Q: What does PBEsol on rescaled r2SCAN geometries give for F trapped at a vacancy of Ta in Ta5N6 in P63/mcm (the lowest of the inequivalent Ta sites, F next to 2 Ta and 4 N) (remark: not checked against measurements; the real crystal is probably full of vacancies, unlike this ideal one; includes the vacancy's move to another kind of site; a site further from the vacancy may bind it more)?
A: The ZPE-uncorrected E_bind(F_i–vacancy) with attraction taken as positive is 0.38 eV and the Eb(F–vacancy) for interstitial F (positive = bound, incl. r²SCAN ZPE) is 0.36 eV.